Computed values

| crystal | symmetry | system | method | remark | result |
|---|---|---|---|---|---|
| Pt3Pd | P63/mmc | - | LDA | - | near-Fermi-level density of states (DOS, window half-width ≈ 0.2 eV) 1.904 states/eV per atom |
| tetragonal Nb8Ru | I4/mmm, tetragonal | - | WC | - | near-Fermi-level density of states (DOS, window half-width ≈ 0.2 eV) 0.915 states/eV per atom |
| TaCrGe | - | slab cut parallel to the (10-10) plane, about 12 Å thick (on the ordered crystal's own axes), with Zr for the outermost Ta | HSE06 | - | near-Fermi-level density of states (DOS, window half-width ≈ 0.2 eV) 0.332 states/eV per atom; DOS spin polarization near EF -26.58 %; largest local magnetic moment (spin contribution) 2.936 μ_B |
| triclinic CaPdZn11 | P-1, triclinic | - | r2SCAN+SOC | - | near-Fermi-level density of states (DOS, window half-width ≈ 0.4 eV) 0.311 states/eV per atom |
| orthorhombic Ba8Cu3Au3Zn2 | Fmm2, orthorhombic | - | PET-OMAD-S (machine-learned potential) | - | Debye temperature ΘD from the average sound velocity 135.0 K |
| cubic Rb2LiAlH6 | Fm-3m, cubic | - | B1WC | - | calculated largest spacing between adjacent energy levels near the Fermi level 3.216 eV; calculated E_gap (HOMO-LUMO) 3.216 eV |
| monoclinic PbZrO3 (PZO) | P21/c, monoclinic | (0 0 1) surface plane, 11.3 Å film | HSE06 | - | calculated smallest direct gap 4.240 eV |
| monoclinic Mg2Ru2P | C2/m, monoclinic | - | LDA | - | near-Fermi-level density of states (DOS, window half-width ≈ 0.4 eV) 0.361 states/eV per atom |
| hexagonal Zr5Pt3 | P63/mcm, hexagonal | hafnium substitutional on zirconium (Hf_{Zr}) (8-fold site), 1 in 20 | r2SCAN+rVV10+SOC | - | near-Fermi-level density of states (DOS, window half-width ≈ 0.4 eV) 0.885 states/eV per atom |
| NiAgCu2 | I4/mmm | - | r2SCAN | - | near-Fermi-level density of states (DOS, window half-width ≈ 0.4 eV) 0.594 states/eV per atom |
| Nb2CuAl3 | P63/mmc | (10-10) surface, 8.8 Å film | HSE06 | - | electron work function 4.22 eV |
| CaLa2Zn3 | P4/mmm | - | r2SCAN | - | elastic tensor component C33 68.02 GPa; elastic tensor component C44 30.16 GPa; polycrystalline Poisson's ratio ν (Hill average) 0.258; vL (polycrystal) 3.716 km s⁻¹; shear sound speed (polycrystalline) 2.122 km s⁻¹; Debye temperature ΘD from the average sound velocity 237.3 K |
| trigonal LaYZn2In2 (11-20) surface | P-3m1, trigonal | 9.3 Å film | r2SCAN+rVV10+SOC | - | electron work function 3.75 eV |
| tetragonal ordered AgBr0.75I0.25 | I-42m, tetragonal | neutral silver vacancy (V_{Ag}), 32-atom cell, from the pure elements | PBEsol | - | formation energy 0.43 eV |
| NbVO5 | P4/nmm | (100) surface, 16.9 Å film | optPBE-vdW | doubtful: it includes the strain energy of another functional's geometry | surface formation energy 0.79 J m⁻² |
| PtAg3Cu4 | Pmm2 | Pd substituting for Cu (site 1 of 4), 25% Pd | PBEsol | - | near-Fermi-level density of states (DOS, window half-width ≈ 0.4 eV) 0.392 states/eV per atom |